Computed values

SiO$_2$ (space group P3$_1$21, #152), α-quartz phase, tensile loading in the [10-1-1] direction, remaining stresses relaxed to zero
functional: r2SCAN meta-GGA
remark: the indices depend on the axes' setting, which may be turned 180° about c from the usual one
interatomic distance of the most elongated Si-O neighbor pair at 0% strain in tension: 1.613 Å
interatomic distance of the most elongated Si-O neighbor pair at 1% strain in tension: 1.615 Å
interatomic distance of the most elongated Si-O neighbor pair at 2.5% strain in tension: 1.618 Å
interatomic distance of the most elongated Si-O neighbor pair at 3.8% strain in tension: 1.621 Å
interatomic distance of the most elongated Si-O neighbor pair at 4.4% strain in tension: 1.622 Å
interatomic distance of the most elongated Si-O neighbor pair at 4.7% strain in tension: 1.622 Å